First-principles data

1. clean Cu(111) surface, surface Cu atom (bonded to 9 Cu, and to Al of the adsorbate; 0.1 Å below the adsorbate-free surface's top heavy atom) beside intact adsorbed AlF3, adsorption density 1.14 nm⁻²: PBEsol ΔSCF on r2SCAN+rVV10 geometries (remark: its lab check passed, but had no case like this) core-level Cu 2p3/2 binding energy (from the Fermi level, calibrated to one measured line) 932.90 eV, core-level Cu 2p3/2 binding-energy shift (relative to the substrate's own line) 0.09 eV